| Formula | Symmetry | Functional | Wavenumber of the lowest-lying optical phonon at the Brillouin zone centre (negative if imaginary) [1/cm] |
|---|---|---|---|
| Pt6GaBi | P4/mmm | PET-OMAD-S (machine-learned potential) | 48.66 |